Calculated properties

Li₆NCl₃ (112̄0) (P3̄m1), 3.6 Å film
functional: PBEsol
electron affinity: 1.96 eV

Ag5Cu3 (Pmm2), In substituting for Ag (next to 7 Ag and 6 Cu), 1 in 20
functional: LDA
density of states within about 0.4 eV of the Fermi level: 0.287 states/eV per atom